{"compound": "W(110) (clean surface)", "system": "surface W atom (bonded to 10 W, and to O of the adsorbate; 0.1 Å above the adsorbate-free surface's top heavy atom) beside intact adsorbed EtOH, adsorbate coverage of 0.88 per nm²", "method": "r2SCAN on r2SCAN+rVV10 geometries", "ground-state QTAIM charge of W [e]": 0.23, "Bader charge of W with the core hole (hole charge included) [e]": -0.34}
{"compound": "TaSi2", "space_group": "P6222", "system": "W on Si's site", "method": "r2SCAN", "W Bader charge [e]": -0.08, "local magnetic moment on W [Bohr magnetons]": 0.0, "Ω_rel [Å^3]": 6.7, "minimum W-Si distance [Å]": 2.62, "minimum W-Ta distance [Å]": 2.66}
{"compound": "Ru", "space_group": "P63/mmc", "system": "W on Ru's site at the top of the slip by 1/3[1-100] on (0001)", "method": "r2SCAN", "Bader charge on W at the site closest to the fault plane [e]": 0.86, "nearest-neighbour distance of W at the site closest to the fault plane [Å]": 2.651, "Bader charge of W far from the fault [e]": 0.91, "shortest interatomic distance to W at a site far from the fault [Å]": 2.649, "relaxation volume far from the fault [Å^3]": 2.3}
{"compound": "amorphous Al2O3 between W(110) electrodes with 6.2 more O per nm²", "system": "W atom (bonded to 2 O at 2.03 to 2.17 Å and 8 W at 2.62 to 3.20 Å; 4.6 Å from the defect's centre; in the electrode's outer plane) at Cl on O's site (1.8 Å into the amorphous Al2O3 from the electrode's outer plane) in a stack", "method": "r2SCAN", "remark": "one small model of the interface; the stack has a lower, rebuilt form; includes a wider rearrangement of the stack; atoms move off their sites", "ground-state QTAIM charge of W [e]": 0.57}
{"compound": "molybdenum hemicarbide (Mo₂C)", "space_group": "Pbcn", "system": "W at the Mo position (W_Mo)", "method": "r2SCAN", "W Bader charge [e]": 0.85, "local magnetic moment on W [Bohr magnetons]": 0.0, "Ω_rel [Å^3]": 0.0, "minimum W-C distance [Å]": 2.09}
{"compound": "one W atom on suspended single-layer 1H-MoS₂ with two adjacent S2 double vacancies, each an empty column", "system": "in its adsorbed configuration", "method": "r2SCAN+rVV10", "q_Bader(W) [e]": 0.46, "local magnetic moment on the W atom from Hirshfeld partitioning [Bohr magnetons]": 0.00, "N↑ − N↓ [Bohr magnetons]": 0, "minimum W–Mo distance [Å]": 2.43, "minimum W–S distance [Å]": 2.51}
{"compound": "TiSi2", "space_group": "Fddd", "system": "W on Si's site", "method": "r2SCAN", "W Bader charge [e]": -0.28, "local magnetic moment on W [Bohr magnetons]": 0.0, "Ω_rel [Å^3]": 5.6, "minimum W-Ti distance [Å]": 2.58, "minimum W-Si distance [Å]": 2.61}
{"compound": "one W atom on suspended single-layer 1H-WSe₂ with two adjacent Se2 double vacancies, each an empty column", "system": "in its adsorbed configuration", "method": "r2SCAN+rVV10", "q_Bader(W) [e]": 0.27, "local magnetic moment on the W atom from Hirshfeld partitioning [Bohr magnetons]": 0.00, "N↑ − N↓ [Bohr magnetons]": 0, "shortest W-W distance [Å]": 2.46, "minimum W–Se distance [Å]": 2.71}
{"compound": "monoclinic HfO2(010) between W(110) electrodes", "system": "W atom (bonded to 1 O at 2.02 Å and 9 W at 2.59 to 3.29 Å; in the electrode's outer plane) in a stack", "method": "r2SCAN", "remark": "one small model of the interface", "ground-state QTAIM charge of W [e]": 0.42}
{"compound": "W(001)/orthorhombic Hf₀.₅Zr₀.₅O₂/W(001) stack with 6.0 extra O atoms per nm²", "system": "W atom (bonded to 1 H at 1.97 Å, 2 O at 2.00 to 2.60 Å and 6 W at 2.68 to 3.29 Å; bonded to the added H; in the electrode's outer plane that the polarization points towards) at H on O's site (1.1 Å outside the electrode's outer plane that the polarization points towards) in a stack", "method": "r2SCAN", "remark": "one small model of the interface; the stack has a lower, rebuilt form; includes a wider rearrangement of the stack", "ground-state QTAIM charge of W [e]": 0.63}
{"compound": "W substituting for Ta in amorphous Ta₅₀C₂₅N₂₅", "system": "average over sites", "method": "r2SCAN", "remark": "a learned potential made the glass", "q_Bader(W) [e]": 1.06, "atomic volume of W from Bader analysis [Å^3]": 14.8, "magnetic moment of W [Bohr magnetons]": 0.0, "shortest W–X distance (X = any atom) [Å]": 2.08}
{"compound": "4H-SiC", "space_group": "P63mc", "system": "interstitial W, 4H polytype, charge +2, atom: W with 6 C at 2.09 to 2.42 Å and 6 Si at 2.24 to 2.66 Å, part of the defect", "method": "r2SCAN", "W Bader charge q (ground state) [e]": 0.40}